DFT results

| Compound | Theory | N 1s core-level shift [eV] | Si 2p XPS shift of the right-hand atom [eV] |
|---|---|---|---|
| NC–Si–Si–Cl dimer with O inserted into the dimer bond (+1.5% applied strain) | VASP (PBE, half hole) | -1.08 | 1.56 |